DFT results

## SbTe in P-3m1, Ta incorporated on the Sb sublattice (site 1 of 3), substitution level 1/18
HSE06 results
remark: doubtful: it includes the strain energy of another functional's geometry
substitution energy: 0.2 eV

## dititanium carbide in I4_1/amd, Au incorporated on the Ti sublattice, substitution level 1/16
rev-vdW-DF2 results
remark: doubtful: it includes the strain energy of another functional's geometry
substitution energy: 2.5 eV

## Nb6RuAu in Pm-3, Ag substituting for Ru, 1 in 4
MACE-MPA-0 (machine-learned potential) results
substitution energy: 1.6 eV

## γ-trititanium pentoxide in C2/c, P incorporated on the O sublattice (site 1 of 3), substitution level 1/20
LDA results
remark: doubtful: it includes the strain energy of another functional's geometry
substitution energy: 6.4 eV